orthorhombic Tl3Ti2Ta3 (No. 38) was studied in r2SCAN meta-GGA (remark: doubtful: it includes the strain energy of another functional's geometry), where its enthalpy of mixing ΔH_mix from the Cmmm end members Ti5Tl3 and Ta5Tl3 equals 38.84 meV/atom.

TaTi4Tl3 (Cmmm) was studied in DFT (PBEsol) (remark: doubtful: the cell and its end members may not have kept one structure), where its enthalpy of mixing ΔH_mix from the Cmmm end members Ti5Tl3 and Ta5Tl3 equals -87.03 meV/atom.